formula  system  theory  remark  adsorption energy (negative if bound) [eV]
HCl adsorption on fluorinated rutile-phase GeO2(110) (5.6 F_t and 5.6 F_br per nm²)  coverage 0.93 × 10¹⁴ cm⁻², molecular state  rev-vdW-DF2//r²SCAN+rVV10  not checked against measurements; depends on the slab's thickness  -0.23